Calculations on TiSi₃₉C₄₀ in Pm, No. 6 with HSE06 hybrid DFT yield a computed band gap of 2.99 eV.